First-principles data

With DFT (r2SCAN), we obtain for CaAg2F8 (P4/mcc) a formation energy of -2.05 eV/atom.

With DFT (r2SCAN), we obtain for indium antimonide-I a formation energy of -0.25 eV/atom. Experimentally, it has a formation enthalpy of -0.158 eV/atom (298.15 K).

Calculations on GaSi2Sb (Pmn21) with r2SCAN+rVV10 yield a formation energy of -0.06 eV/atom.

Calculations on Mn2TeCl2 (Ibam) with r2SCAN+rVV10 yield a formation energy of -1.13 eV/atom.

Calculations on the cesium cadmium iron sulfide CsCd4Fe5S12 (P1) with DFT (r2SCAN) yield a formation energy of -0.69 eV/atom.

With r2SCAN+rVV10, we obtain for the cadmium cobalt sulfide CdCo3S4 (P3m1) a formation energy of -0.50 eV/atom.

With r2SCAN+U, we obtain for the cobalt ruthenium oxide CoRuO3 (C2/m) a formation energy of -0.98 eV/atom.

Calculations on the calcium chromium antimonide CaCrSb (P4/nmm) with r2SCANh yield a formation energy of -0.80 eV/atom.

Calculations on the lanthanum vanadium telluride La2VTe4 (Pnma) with r2SCAN+rVV10 yield a formation energy of -1.46 eV/atom.

Calculations on the chromium osmium oxide CrOsO4 (Pnc2) with DFT (r2SCAN) yield a formation energy of -1.66 eV/atom.

With DFT (r2SCAN), we obtain for the barium iridium oxide Ba3IrO5 (C2/m) a formation energy of -2.11 eV/atom.

With DFT (r2SCAN), we obtain for MgRu intermetallic (C2) a formation energy of -0.06 eV/atom.

With DFT (r2SCAN), we obtain for the platinum rhodium oxide Pt3RhO5 (P1) a formation energy of -0.58 eV/atom.

Calculations on CaSi2Sb (P4/nmm) with DFT (r2SCAN) yield a formation energy of -0.26 eV/atom.

Calculations on the zirconium carbide Zr9C (P-3m1) with DFT (r2SCAN) yield a formation energy of -0.14 eV/atom.

Calculations on the rubidium potassium sodium antimonide RbK2Na6Sb3 (P-3m1) with HSEsol yield a formation energy of -0.51 eV/atom.

Calculations on the barium yttrium iridium oxide Ba3Y2Ir2O12 (Pn-3m) with DFT (r2SCAN) yield a formation energy of -2.41 eV/atom.

Calculations on the gold niobium selenide AuNbSe4 (P-1) with r2SCAN+rVV10 yield a formation energy of -0.46 eV/atom.

Calculations on the zinc chromium nitride ZnCr4N5 (I4/m) with DFT (r2SCAN) yield a formation energy of -0.60 eV/atom.

With DFT (r2SCAN), we obtain for Ir2FeGa (Cmcm) a formation energy of -0.33 eV/atom.

Calculations on the barium niobium cobalt arsenide BaNb2Co2As4 (Pmna) (spin-paired calculation) with DFT (r2SCAN) yield a formation energy of -0.61 eV/atom.

With DFT (r2SCAN), we obtain for Zr2SiO6 (P21/c) a formation energy of -3.45 eV/atom.

Calculations on the tantalum manganese silicide TaMnSi2 (Pbam) with DFT (r2SCAN) yield a formation energy of -0.46 eV/atom.

Calculations on AlSbSiO6 (Pna21) with r2SCAN+rVV10 yield a formation energy of -2.43 eV/atom.